## clean (110) surface of tantalum, surface Ta atom (bonded to H and 10 Ta, and to 2 C of the adsorbate; 0.1 Å above the adsorbate-free surface's top heavy atom; one of 2 alike) beside reacted GaEt3 (split into C2H5Ga (on Ta), C2H5 (on Ta), C2H4 (on Ta) and H (on Ta)), adsorbed at a surface density of 0.81 × 10¹⁴ per cm²
r2SCAN+rVV10 results
remark: other products may be lower
Ta–H bond length: 2.13 Å
length of the shortest tantalum–tantalum bond: 2.82 Å
Ta-Ta bond length (max): 3.30 Å
length of the shortest tantalum–carbon bond to the adsorbate: 2.34 Å
d_max(Ta–C_ads): 2.41 Å